Calculated properties

1. monoclinic ErYNCl3 in C2/m, no. 12: r2SCAN+rVV10 electron DOS mass mde 1.6 m_0, conduction-band effective DOS at 300 K 5.1e+19 per cm³, gap to the next-higher conduction band 1.43 eV, mh* 2.6 m_0, valence-band density-of-states effective mass 8.1 m_0, effective density of states in the valence band at 300 K 5.8e+20 per cm³
2. monoclinic TlAuCl3 in C2/m, no. 12: r2SCAN+rVV10 electron DOS mass mde 4.1 m_0, conduction-band effective DOS at 300 K 2.1e+20 per cm³, gap to the next-higher conduction band 2.61 eV, mh* 1.2 m_0, valence-band density-of-states effective mass 1.5 m_0, effective density of states in the valence band at 300 K 4.8e+19 per cm³